{"compound": "a regular Si-Si bond with added 2 H near the interface of SiO2 on Si0.5Ge0.5(001) strained to Si", "system": "1.6 Å into the Si0.5Ge0.5 from interface 1", "method": "r²SCAN", "remark": "one site in one model; one charge is only metastable; the passivant doesn't stay bonded at the defect; the defect moves or rebonds away from this site; its rebonding leaves an atom further out short of a bond; its depth differs with its charge; the same calculation in HSE06 missed its lab check", "transition level above valence band of Si0.5Ge0.5 (+2/+1) [eV]": -0.70}